Calculated properties

Compound; Space group; System; Method; Remark; Result
Mo substituted at the Pd position in non-crystalline Pd80Si20; -; avg. over sites; r2SCAN; a learned potential made the glass; "Bader charge of Mo 0.83 e; Bader volume of Mo 14.0 Å³; magnetic moment of Mo 0.2 μB; distance from Mo to its nearest atom 2.50 Å"
monoclinic HfO2; -; Ti_i, minimum-energy configuration at every charge state; HSE06; not checked against measurements; "lowest principal value of the elastic dipole (positive if it expands the crystal) (charge +4, Fermi level at the valence band top) 5.3 eV; middle principal value of the elastic dipole (positive if it expands the crystal) (charge +4, Fermi level at the valence band top) 20.2 eV; highest principal value of the elastic dipole (positive if it expands the crystal) (charge +4, Fermi level at the valence band top) 29.9 eV"
bulk ZrF4; C2/c; etch reaction ZrF4(s) + 3 HI(g) → ZrFI3(g) + 3 HF(g); r2SCAN+rVV10; -; overall reaction energy per atom removed 3.48 eV
gaseous Cr(PF3)4; -; -; PBE0-D3(BJ); -; "shortest Cr-P distance (centre to ligand) 2.123 Å; longest Cr-P distance (centre to ligand) 2.206 Å; intrinsic atomic orbital charge on the central Cr -0.11 e; Bader charge on the central Cr 0.66 e"
Hf; P6_3/mmc, no. 194; O–vacancy complex, vacancies in thermal equilibrium, O2 partial pressure of 1 bar, neglecting compound formation; RPBE on rescaled r2SCAN geometries; "not checked against measurements; a site further from the vacancy may bind it more; beyond the dilute limit, so only a formal value"; "log10 of the solubility in O atoms per host atom (100 °C) 34.7; log10 of the solubility in O atoms per host atom (400 °C) 17.5; log10 of the solubility in O atoms per host atom (800 °C) 9.6"
asymmetric 61.9° grain boundary (1 -5 5)/(-7 -1 1) (Σ17) in L12 Al3Li; -; -; r2SCAN; -; "excess volume per area 0.18 Å; shortest Li-Li distance 2.73 Å; shortest Li-Al distance 2.65 Å; shortest Al-Al distance 2.67 Å"
TiSi; Pnma, no. 62; Ti substituting for Si and paired with an Si self-interstitial, lowest-energy structure identified; RPBE + dilute-defect thermodynamics; not checked against measurements; "effective (Arrhenius) formation energy at 300 °C (stoichiometric crystal) 5.52 eV; effective (Arrhenius) formation energy at 300 °C (0.2 at.% excess Si) 7.15 eV; effective (Arrhenius) formation energy at 300 °C (0.2 at.% excess Ti) 3.94 eV"
B/P co-doped amorphous silica (3 B and 2 P per 14 Si, Si28B6P4O75 supercell); -; reaction Si-O + HF → Si-F + H-O of one molecule with one Si-O bond, attack on Si bonded to 4 O, cleaving one typical 1.62 Å bond to O that bridges 2 Si at 143°; rev-vdW-DF2 on r2SCAN+rVV10 geometries; "barely checked against measurements; the glass is a bond-switching model; probably about 0.2 eV too low, to judge by coupled cluster on molecules; the highest of 2 saddles"; "transition-state energy (relative to the free gas and the empty glass) 1.03 eV; activation barrier (from the molecule's lowest state beside the bond) 1.20 eV"